DFT results

Compound & Symmetry & Case & Method & Remark & Result \\
\hline
orthorhombic Bi2Se3 & Pnma & - & AMSET without the carriers' screening of phonons (r2SCAN's bands fitted to HSE06's, with spin-orbit coupling) & - & POP share of the total hole scattering rate at 600 K (pure crystal) 92 %; ratio of the maximum p-type power factor along the best axis to the worst-axis power factor at the same carrier concentration (AMSET, 600 K) 5.8; peak thermoelectric power factor (PF) for holes along the most favorable axis calculated with AMSET at 600 K 13.6 μW/(cm K²); σ (p = 10¹⁹ cm⁻³, 600 K, AMSET) 5 S/cm; AMSET-calculated mobility at 600 K for a hole concentration of 10¹⁹ cm⁻³ 3 cm²/Vs \\
monoclinic Ag2HgS2Se2Sn & C2 & - & r2SCAN+rVV10 & - & ρ_calc 6.07 g cm⁻³; energy above the convex hull of competing phases 25 meV/atom; cohesion energy 3.02 eV atom⁻¹ \\
orthorhombic AgFHgS & Pmma & - & r²SCAN & - & heat of formation -0.75 eV atom⁻¹ \\
orthorhombic Al2BaMg5 & Immm & - & r²SCAN & - & signed spin polarisation of the current (majority +, minority −) 0.00 %; smallest principal value of the plasma frequency tensor 4.03 eV; maximum directional plasma frequency ω_p,max 4.29 eV; product of bulk resistivity and electron mean free path 19.6 10⁻¹⁶ Ω m²; (ρλ)_min (best transport axis) 18.9 10⁻¹⁶ Ω m²; ρλ along the worst axis 21.0 10⁻¹⁶ Ω m² \\
trigonal Fe4K2O7 & P-31m & gap: HSE06, wavelength: 248, thickness: 500 & r2SCAN+U with independent particles and HSE06's gap, at long wavelengths & - & n(0) (IPA) 2.07; independent-particle birefringence Δn in the long-wavelength limit 0.048 \\
tetragonal Ag2AsCuS4 & I-4 & - & HISS & - & calculated HISS band gap 1.84 eV; calculated difference between the lowest direct and fundamental band gaps (E_dir − E_g) in HISS 0.00 eV \\
hexagonal PbS2Ta & P6_3/mmc & - & r²SCAN & - & signed spin polarisation of the current (majority +, minority −) 0.00 %; smallest principal value of the plasma frequency tensor 2.69 eV; maximum directional plasma frequency ω_p,max 5.14 eV; product of bulk resistivity and electron mean free path 22.1 10⁻¹⁶ Ω m²; (ρλ)_min (best transport axis) 17.4 10⁻¹⁶ Ω m²; ρλ along the worst axis 48.0 10⁻¹⁶ Ω m² \\
O4Sc2Zn spinel & - & temperature: 300, grain: 20, mass of: Sc, mass: 102.9 & Boltzmann equation in r2SCAN, with Sc's mass set to 102.9 & - & share of κ_lat due to interband phonon tunnelling at 300 K (r2SCAN, Boltzmann equation, mass substitution on one element) 3.21 %; four-phonon contribution to the total scattering rate of heat-carrying phonons at 300 K with one element's mass modified (BTE, r2SCAN) 5.4 %; κ-weighted median phonon MFP at 300 K with mass substitution on one element (Boltzmann transport, r2SCAN meta-GGA) 116.1 nm; κ_ph,a (300 K, r2SCAN BTE, modified mass for one atomic species) 14.65 W m-1 K-1; b-direction κ_ph at 300 K from the Peierls–Boltzmann equation at the r²SCAN level, with one element assigned a different atomic mass 14.65 W m-1 K-1; κ_L along c at 300 K (r2SCAN BTE, mass of one atomic species changed) 14.65 W m-1 K-1 \\
monoclinic AsCu3S3Se & Cm & (010) surface plane & r²SCAN & - & surface formation energy 0.34 J/m2 \\
YNi2Al3 & P6/mmm & - & r²SCAN & - & heat of formation -0.69 eV atom⁻¹ \\
Lu2MnS4 thiospinel & - & - & r²SCAN & - & shear modulus μ 29 GPa; E 76 GPa \\
orthorhombic GaIrSr2 & Amm2 & - & r²SCAN & - & rms electron velocity at the Fermi level 5.04 10⁵ m/s; a-axis plasma frequency 3.63 eV; plasma frequency along the b axis 3.06 eV; plasma frequency for light polarized along c 2.00 eV \\
C54 Ge2Ti & Fddd & - & isotropic Eliashberg theory in PBEsol & - & superconducting T_c within the isotropic approximation to Eliashberg theory 0.0 K \\
tetragonal ErF4Na & I4_1/amd & - & r²SCAN & - & ρ_calc 5.83 g cm⁻³; energy above the convex hull of competing phases 21 meV/atom \\
trigonal Al2Co3Fe & P-3m1 & - & revTPSS & - & heat of formation -0.43 eV atom⁻¹ \\
monoclinic CuGaO5PrSr & Cc & - & HSE & 4f levels left out & calculated direct band gap 3.79 eV; calculated band gap in the presence of spin-orbit coupling 3.05 eV \\
RbLiZn3O4 & Cm & (20-1) surface & r²SCAN & may be polar & surface formation energy 0.61 J/m2 \\
ZnSnO2 & C2/m & - & r²SCAN & - & calculated VBM–CBM gap 1.93 eV \\
rhombohedral MoO6V3 & R3 & - & r²SCAN & - & cell volume per atom 10.3 Å^3/atom \\
CaAl2Si2-type As2BaMg2 & - & - & r²SCAN & - & lattice contribution to the thermal conductivity at 300 K, maximized over direction (Boltzmann equation, r2SCAN functional) 6.67 W m-1 K-1 \\
KLiP2O6 & C2/c & (021) surface & r²SCAN & - & surface formation energy 0.49 J/m2 \\
BaThN2 & P63/mmc & - & r²SCAN & - & lattice contribution to the thermal conductivity at 300 K, maximized over direction (Boltzmann equation, r2SCAN functional) 4.73 W m-1 K-1 \\
rhombohedral AlO3V & R-3 & - & r2SCAN+U & - & cell volume per atom 9.3 Å^3/atom \\
triclinic AgCrO4 & P-1 & temperature: 300 & Boltzmann equation in the hybrid HSE06 & - & average phonon linewidth-to-frequency ratio at 300 K from the Boltzmann transport equation with HSE06 6.29 %; wave-like tunneling fraction of κ_L at 300 K from the Boltzmann transport equation with HSE06 23.15 % \\